Calculated properties

| Crystal | Symmetry | Theory | Remark | Result |
|---|---|---|---|---|
| SrAl2As2 | P63/mmc | r2SCAN | - | directionally averaged hole effective mass (harmonic mean) 0.187 m₀ |
| Li4Pb2SnGeS4Se4 | P2 | r2SCAN | - | directionally averaged hole effective mass (harmonic mean) 0.677 m₀ |
| Cs6Ag3AuI2 | C2 | HSE06 | doubtful | directionally averaged hole effective mass (harmonic mean) 1.084 m₀ |
| SiGeSb2Se6 | R3 | HSE06+D3(BJ) | - | directionally averaged hole effective mass (harmonic mean) 0.327 m₀; enthalpy of mixing ΔH_mix from the R-3 end members SiSbSe3 and GeSbSe3 -0.985 meV per atom |
| RbTlZn2Sb2 | P-3m1 | r2SCAN | - | directionally averaged hole effective mass (harmonic mean) 0.200 m₀ |
| RbIrTe2 | R-3m | SCAN | doubtful | directionally averaged hole effective mass (harmonic mean) 1.133 m₀ |
| Ca2Sc3InO8 | Cm | PBEsol | doubtful | directionally averaged hole effective mass (harmonic mean) 1.379 m₀ |
| Cs4PbGe3Sb4 | Cm | PBEsol | doubtful: the gap is so narrow that the bands may be inverted | directionally averaged hole effective mass (harmonic mean) 0.194 m₀ |
| CdSnZnO3 | P21/m | r2SCAN | doubtful | directionally averaged hole effective mass (harmonic mean) 0.945 m₀ |
| MgAl2GeN4 | I-42m | LDA | doubtful | directionally averaged hole effective mass (harmonic mean) 0.714 m₀ |
| Al2SiSe | I-42d | r2SCAN-L | - | directionally averaged hole effective mass (harmonic mean) 0.604 m₀ |
| In4Al4PNAs6 | I-42m | WC | - | directionally averaged hole effective mass (harmonic mean) 0.110 m₀ |
| Pb5STe3Se | Imm2 | PBEsol | doubtful: the gap is so narrow that the bands may be inverted | directionally averaged hole effective mass (harmonic mean) 0.139 m₀ |
| SiGeC2 | Cm | PBEsol | - | directionally averaged hole effective mass (harmonic mean) 0.564 m₀; enthalpy of mixing ΔH_mix from the P63mc end members SiC and GeC 6.229 meV per atom |
| Fr4Mg2SeS3 | Cm | PBEsol | - | directionally averaged hole effective mass (harmonic mean) 1.333 m₀; enthalpy of mixing ΔH_mix from the Ibam end members Fr2MgS2 and Fr2MgSe2 1.403 meV per atom |
| GeSeTe | I212121 | optB86b-vdW | - | directionally averaged hole effective mass (harmonic mean) 0.328 m₀; median energy of optical transitions 3.313 eV |